DFT results

| Formula | Symmetry | Theory | Remark | Computed Eg,dir − Eg (G0W0, no excitonic effects) [eV] |
|---|---|---|---|---|
| C4H2O2N4Se9 | C2, No. 5 | G0W0@r2SCAN | - | 0.27 |
| sinhalite (MgAlBO4) | - | G0W0@r2SCAN | - | 0.09 |
| KTlBr4 | I41/a | G0W0@r2SCAN | - | 0.00 |
| Nd2NI3 | P-1, No. 2 | G0W0@r2SCAN | 4f levels left out | 0.03 |